First-principles data

polar orthorhombic Hf0.5Zr0.5O2 (space group 29) with cation-site Zn at 6.25% and compensating O vacancies on 3.12% of the O sublattice (0 GPa, one Hf15Zr15Zn2O62 quasirandom supercell, lowest of the unconstrained ferroelectric switching paths found, 32 formula units) was studied in r²SCAN (remark: not checked against measurements), where its polarization switching barrier equals 25.6 meV per formula unit.
the formation of the C6H6⁺/Ru(C6H6)⁻ ion pair in electron collisions with free Ru(C6H6)2 molecules was studied in PBE0-D3(BJ)//ωB97X-D3(BJ) (remark: not checked against measurements), where its reaction threshold energy from thermochemistry at 0 K equals 10.51 eV.
the gas-phase reaction Mo(OH)6 → Mo(OH)5 + OH was studied in a collision-limit estimate on PBE0-D3(BJ) (remark: not checked against measurements), where its upper limit of log10 k∞ (k∞ in s⁻¹) at 200 °C equals -3.1, its upper limit of log10 k∞ (k∞ in s⁻¹) at 300 °C equals 0.8 and its upper limit of log10 k∞ (k∞ in s⁻¹) at 400 °C equals 3.5.
Within LAK on r2SCAN geometries, an O atom (bonded to 4 In; 3.47 Å from the defect) at interstitial H (charge +1; as a hydroxyl; nearest metals Zn at 2.2 Å, Ga at 2.5 Å, In at 2.6 Å, In at 2.9 Å and In at 2.9 Å) in amorphous In-Ga-Zn-O (In:Ga:Zn = 3:1:2) (remark: such values missed their lab check; a learned potential made the glass) is found to have an electric quadrupole coupling constant C_Q of the O-17 nucleus of -2.30 MHz.
Within HSE, missing O atom near the interface of amorphous HfO2 with amorphous In2O3 (6.5 Å into the amorphous In2O3 from interface 2, total charge +1, reaction: H in the O vacancy → the vacancy + H on a nearby anion) (remark: one path at one site in one model; not checked against measurements) is found to have an Ea (forward) of 1.32 eV, a reverse barrier of 2.16 eV and an energy of the final state relative to the initial state of -0.84 eV.
Within transition-state theory on r2SCAN+rVV10, 2,2,6,6-tetramethyl-3,5-heptanedione (enol) adsorbed on bare W(110) (1.48 nm² cell) is found to have an Arrhenius activation energy of molecular desorption at 250 °C of 3.22 eV, a log10(ν_des / s⁻¹) for desorption of the intact molecule at 250 °C of 20.6, a 150 °C rate constant for desorption as the intact molecule, as log10(k/s⁻¹) of -17.7, a 250 °C rate constant for desorption as the intact molecule, as log10(k/s⁻¹) of -10.4, a 350 °C rate constant for desorption as the intact molecule, as log10(k/s⁻¹) of -5.4 and a 450 °C rate constant for desorption as the intact molecule, as log10(k/s⁻¹) of -1.9.
Within r2SCAN+rVV10 with PBEsol's Born charges and ε∞, a coherent rutile TiO2/GeO2 multilayer with periodic (101) stacking (2/1 cation-layer stacking, stress-free P21/c structure, axes of ideal rutile, monodomain, clamped-cell response at 0 K) (remark: this method missed its lab check; undoped rutile TiO2 comes out much too soft) is found to have an average static dielectric constant of 40.2, a static k value (out of plane) of 35.2, a static dielectric tensor component εaa of 36.0, a zero-frequency dielectric constant for E ∥ b of 47.8 and a static dielectric constant along c of 36.7.
The reaction Ru(tmm)(CO)3 → Ru(tmm)(CO)2* + CO (Ru(tmm)(CO)3 = tricarbonyl(trimethylenemethane)ruthenium) at a full inhibitor layer of bis(dimethylamino)dimethylsilane (bound by SiMe2(NMe2)2 + H* → SiC4H12N* + C2H7N; 1.4 per nm²), less one molecule per cell, on model native oxide of Cu: Cu2O(100), bridging OH coverage 5.6 per nm² (1.43 nm² supercell) was studied in r2SCAN+rVV10 (remark: not checked against measurements), where its ΔE, separated reactants → adsorbed products equals -0.08 eV and its reaction energy from the separated reactants to the separated products equals 0.47 eV.
GaN (wurtzite), Yb content 33.3% of cation sites (zero stress, one Ga32Yb16N48 special quasirandom structure (SQS)) was studied in HSE (remark: the same calculation in r2SCAN+rVV10 missed its lab check), where its in-plane optical dielectric constant (perpendicular to c) equals 5.44 and its ε∞ parallel to c equals 5.55.
Within RPBE, trivalent Si center back-bonded to two Si atoms and one O atom near the Si(001)/SiO2 interface (1.2 Å into the Si from interface 1, total charge 0, reaction: Si• + H2S → Si-SH + H) (remark: one path at one site in one model; the bonds that change differ from those named; the released atom ends up bonded, not free; not checked against measurements) is found to have a reverse barrier of 0.69 eV.
Within r²SCAN, Mn at the [1-100](11-21) STGB in hcp Ru (tilt axis [1-100], boundary plane (11-21)) (substitutional at a Ru site 0.7 Å from the GB plane, one solute per 0.84 nm²) (remark: this method missed its lab check) is found to have an energy of the segregated solute minus that of the solute on a substitutional site in bulk Ru of -0.37 eV.
Within r²SCAN, one oxygen atom introduced into the amorphous TaC structure (one simulation cell, energetically preferred site, four Ta atoms at 2.02, 2.09, 2.10 and 2.10 Å, ZPE neglected) (remark: not checked against measurements; the glass itself settled at a site, which makes this unsure; a most stable site has a host atom moved to another place, and a lower one may have been missed; a learned potential made the glass) is found to have a solution energy E_sol at the lowest-energy site (per atom, referenced to triplet O2 gas) of -3.63 eV.
Within HSE06 + Boltzmann transport with a constant mean free path, CuNbTe2 [P21/m] (r2SCAN structure, axes b < a < c) (remark: the same calculation in r2SCAN missed its lab check; so anisotropic that a polycrystal's value can lie far from the mean) is found to have a direction-averaged initial slope dρ_H/dB of the ordinary Hall resistivity at 295 K (negative if electron-like) of 4.78 ×10⁻¹⁰ m³/C.
a β-Ga2O3(010) slab in vacuum (10 cation layers, bulk space group C2/m) (7 adsorbed HF per face per 69 Å² surface unit cell, indices based on a 12.2 × 3.0 × 5.8 Å unit cell) was studied in LDA on r2SCAN+rVV10 geometries (remark: not checked against measurements), where its γ_surf (mean of both faces, relative to the crystal and free HF at 0 K) equals -1.32 J/m2, its energy relative to the bulk β (C2/m) phase and free HF at 0 K equals -286.0 meV per cation and its adsorption energy per HF relative to the bare film (negative if favorable) equals -1.815 eV.
Within HSE, substitutional silver on the titanium site (AgTi) in rutile TiO2 (net spin moment: 1 μB for charge -2, 0 μB for charge -3) (remark: depends on the cell's size; such barriers missed their lab check, and real ones can be far lower) is found to have a classical activation energy for electron capture at charge -2, from the CC diagram of 0.21 eV and a ΔEb for e⁻ capture (Marcus), initial charge state -2 of 0.19 eV.
Substitutional iron on the aluminum site (FeAl) in alpha-Al2O3 [R-3c] (charge 0, spin 5/2, about C3 symmetry, nucleus: O with 3 Al at 1.85 to 1.97 Å and 1 Fe at 2.07 Å, 2.07 Å from the atom with the most spin, mean of 3 alike) was studied in HSE, where its smallest-magnitude principal value of the ¹⁷O hyperfine tensor equals -6.58 MHz, its ¹⁷O HFC principal value Aii (second largest in magnitude) equals -6.99 MHz, its ¹⁷O HFC principal value Aii (greatest in magnitude) equals -16.3 MHz and its A_iso^core(¹⁷O) equals 2.39 MHz.